Computed values

formula & symmetry & case & functional & remark & result \\
\hline
dried amorphous SiO2, with strained, exposed Si and 1.4 free OH per nm² & - & surface O atom (bonded to Si, and to Si of the adsorbate; 0.8 Å below the adsorbate-free surface's top heavy atom) beside reacted Si2H6 (split into H5Si2 (on O) and H (on Si)), coverage 0.69 per nm² & r2SCAN+rVV10 & one small patch, and a learned potential made the glass; the surface is metastable, as it has a lower form; other products may be lower & bond length d(O-Si) 1.61 angstrom; O–Si bond length to the adsorbate 1.65 angstrom \\
amorphous InGaZnO4 with 6.9 OH per nm² & - & C atom (bonded to H and 2 C; one of 5 alike) of intact adsorbed aniline, coverage 0.86 per nm² & r2SCAN ΔSCF on r2SCAN+rVV10 geometries & not checked against measurements; one small patch, and a learned potential made the glass; the surface is metastable, as it has a lower form & core-level C 1s binding-energy shift (relative to C bonded to H and 2 C in gaseous aniline, 1.39 and 1.39 Å from its heavy neighbours) 0.14 eV; initial-state part of the C 1s shift (relative to C bonded to H and 2 C in gaseous aniline, 1.39 and 1.39 Å from its heavy neighbours) 1.11 eV; final-state (screening) part of the C 1s shift (relative to C bonded to H and 2 C in gaseous aniline, 1.39 and 1.39 Å from its heavy neighbours) -0.97 eV \\
reaction of adsorbed H₂ with adsorbed O to give adsorbed OH and adsorbed H on Ru(0001) pre-covered with 11.8 O atoms per nm² & - & surface cell area 1.02 nm² & harmonic transition-state theory on r2SCAN+rVV10//rev-vdW-DF2 & the same calculation in rev-vdW-DF2 missed its lab check on clean surfaces' barriers & log10 of the reverse rate coefficient in s⁻¹ per surface site at 300 °C, for unit coverages of the reacting species 0.9 \\
monoclinic HfO₂ & No. 14 & C–Si defect pair (C(O)–Si(Hf)), charge +2, at a 3-fold site of O, C1 symmetry, local vibrational mode: the highest of 2 & DFT (r2SCAN) & - & mode kinetic energy fraction on the defect C 0.67; normalized kinetic energy distribution (KED) weight in the mode for a neighboring O atom 1.43 Å away from the defect's C 0.18; mode kinetic energy fraction on the defect Si 0.08; normalized kinetic energy distribution (KED) weight in the mode for a neighboring O atom 1.48 Å away from the defect's C 0.06 \\
Si(100)-(2×1) with coadsorbed NH₂ and H (one pair per dimer, all NH₂ along one edge of the dimer row) & - & band of the symmetric N-H stretch of NH2 bonded to Si (the lower in wavenumber of 2 such; one mode per cell) at the reacting site after the step N-H* + MoO2Cl2 → N-MoO2Cl* + HCl, cell area 1.2 nm² & r2SCAN+rVV10 & not checked against measurements; this method's intensities are noisy on Si and Ge, and weak ones by twofold or more; the product may have lower forms & absolute IR intensity A per cell (E-field perpendicular to the surface) 2.8 km/mol \\